At the DFT-r2SCAN level, MgPdPt (space group No. 62) shows an E_form of -0.65 eV/atom.
At the DFT-r2SCAN level, half-Heusler YPdBi (space group F-43m) shows an E_form of -1.05 eV/atom.
At the DFT-r2SCAN level, HeV₁₀Si₅ (space group No. 97) (nonmagnetic calculation) shows an E_form of -0.22 eV/atom.
According to HSE06+D3, BaSnI₄ (space group No. 12) has an E_form of -1.24 eV/atom.
According to DFT-r2SCAN, YCo2B2 (space group I4/mmm) has an E_form of -0.53 eV/atom.
At the DFT-PBEsol level, BaPd5 (space group P6/mmm) shows an E_form of -0.32 eV/atom.
At the r2SCAN+rVV10 level, Zr2Sb2S7 (space group P-3m1) shows an E_form of -1.07 eV/atom.
According to r2SCAN+rVV10, NaTh₄Ni₄ (space group No. 59) has an E_form of -0.28 eV/atom.
According to optB86b-vdW, K₂InO (space group No. 164) has an E_form of -0.91 eV/atom.
According to DFT-r2SCAN, PbBi₂O₆ (space group No. 162) has an E_form of -0.99 eV/atom.
At the DFT-PBE level, VCo3 (space group Pm-3m) shows an E_form of -0.18 eV/atom.
According to DFT-r2SCAN, LaRhGa (space group No. 62) has an E_form of -0.88 eV/atom.
According to r2SCAN+rVV10, Ac₃In (space group No. 221) has an E_form of -0.27 eV/atom.
According to DFT-PBEsol, ZrSn₃O₈ (space group No. 3) has an E_form of -2.14 eV/atom.
According to DFT-r2SCAN, InSnF₃ (space group No. 19) has an E_form of -2.17 eV/atom.
At the r2SCAN+rVV10 level, BeInGaTe₄ (space group No. 82) shows an E_form of -0.42 eV/atom.
At the DFT-r2SCAN level, HfZrGe2 (space group Amm2) shows an E_form of -0.77 eV/atom.
In the lab, TaSi2 (P6222) shows a formation enthalpy of -28.466 kcal/mol, or -0.41147 eV/atom (298 K). At the DFT-r2SCAN level, C40 tantalum disilicide shows an E_form of -0.46 eV/atom.
At the DFT-r2SCAN level, CsLiY2O4 (space group P63mc) shows an E_form of -2.98 eV/atom.
At the DFT-r2SCAN level, Mg₄Ga₃B₆ (space group No. 47) shows an E_form of -0.11 eV/atom.
According to DFT-r2SCAN, PdPBr (space group No. 63) has an E_form of -0.47 eV/atom.
At the r2SCAN+rVV10 level, BaThPt2 (space group Pmmn) shows an E_form of -1.07 eV/atom.
At the DFT-r2SCAN level, Re₂Pd₂Ag (space group No. 139) shows an E_form of 0.04 eV/atom.
At the r2SCAN+rVV10 level, Ca₂PCl (space group No. 166) shows an E_form of -1.96 eV/atom.
At the DFT-r2SCAN level, Na4Lu3ScO8 (space group C2) shows an E_form of -3.06 eV/atom.
According to r2SCAN+rVV10, Pb₂TeI₂ (space group No. 164) has an E_form of -0.63 eV/atom.
At the r2SCAN+rVV10 level, In₃TaSe₄ (space group No. 217) shows an E_form of -0.53 eV/atom.
According to DFT-r2SCAN, Li2HfCu (space group P4/nmm) has an E_form of -0.03 eV/atom.
According to r2SCAN+rVV10, K₂Be₃Te₄ (space group No. 21) has an E_form of -0.70 eV/atom.
Experimentally, ThC2 (C2/c) has a formation enthalpy of -122.2 kJ/mol, or -0.4222 eV/atom (monoclinic, 298 K). At the DFT-r2SCAN level, alpha-thorium dicarbide shows an E_form of -0.39 eV/atom.
According to DFT-r2SCAN, NaScGe₂O₆ (space group No. 15) has an E_form of -2.43 eV/atom.
According to DFT-r2SCAN, LuYCu₄ (space group No. 44) has an E_form of -0.25 eV/atom.